When tetragonal CHN [I4mm, No. 107] (at 1.5 GPa) is calculated with vdW-DF-C09, the lowest optical phonon at the zone centre (negative if imaginary) is 286.7 cm⁻¹. When monoclinic Na2SrI4 [C2/m, No. 12] is calculated with r2SCAN, the lowest optical phonon at the zone centre (negative if imaginary) is 28.54 cm⁻¹, the mean electronic relative permittivity is 3.128 and the long-wavelength refractive index (mean over directions) is 1.769.